{"formula": "hydrogenated amorphous silicon carbon nitride (SiCN:H) with 39 at.% H (model composition Si₃₆N₂₂C₂₈H₅₄)", "case": "reaction Si-N + H2S → Si-SH + H-N of one molecule with one Si-N bond, at one 1.81 Å bond picked as typical, with the attacked Si bonded to 1 H, 1 N and 2 C, and the leaving N to 3 Si at angles of 109° and 123° to the bond", "xc": "PBE0-D3(BJ) on r²SCAN+rVV10 geometries", "remark": "not checked against measurements; the glass is a bond-switching model; includes a lasting rearrangement of the glass", "energy of the molecule beside the bond before it reacts (relative to the free gas and the empty glass) [eV]": -0.02}
{"formula": "a-SiC:H with 42 at.% H (modeled as Si₄₀C₄₄H₆₀)", "case": "reaction Si-Si + HF → Si-F + H-Si of one molecule with one Si-Si bond, at one 2.4 Å bond picked as typical, with the attacked Si bonded to 1 H, 1 C and 2 Si, and the leaving Si to 3 C and 1 Si at angles of 89°, 111° and 119° to the bond", "xc": "rev-vdW-DF2 on r²SCAN+rVV10 geometries", "remark": "not checked against measurements; the glass is a bond-switching model", "energy of the molecule beside the bond before it reacts (relative to the free gas and the empty glass) [eV]": -0.42}
{"formula": "a-SiO₂", "case": "reaction Si-O + H2S → Si-SH + H-O of one molecule with one Si-O bond, at one 1.62 Å bond picked as typical, with the attacked Si bonded to 4 O, and the leaving O to 2 Si at an angle of 128° to the bond", "xc": "rev-vdW-DF2 on r²SCAN+rVV10 geometries", "remark": "not checked against measurements; a learned potential made the glass", "energy of the molecule beside the bond before it reacts (relative to the free gas and the empty glass) [eV]": 0.58}
{"formula": "Si₂₇C₁₈O₄₅H₅₄ model of porous organosilicate glass (SiCOH) with two methyls for every three silicon atoms", "case": "reaction Si-O + HCl → Si-Cl + H-O of one molecule with one Si-O bond, at one 1.63 Å bond picked for a low product, with the attacked Si bonded to 3 O and 1 C, and the leaving O to 2 Si at an angle of 151° to the bond", "xc": "PBE0-D3(BJ) on r²SCAN+rVV10 geometries", "remark": "not checked against measurements; the glass is a bond-switching model", "energy of the molecule beside the bond before it reacts (relative to the free gas and the empty glass) [eV]": -0.36}